DFT results

When a free-standing (011) film of 10 cation layers cut from polar orthorhombic (Pca21) ZrO2 (polar axis c, bare) is calculated with one-shot HSE06 on r2SCAN+rVV10 orbitals and geometries (remark: this method missed its lab check; it may have no barrier to the lower form; only metastable; the k-mesh can miss a band edge), the ionization energy from the bulk VBM at the positive polar surface is 6.19 eV and the IP (bulk VBM, P⁻ surface) is 8.12 eV.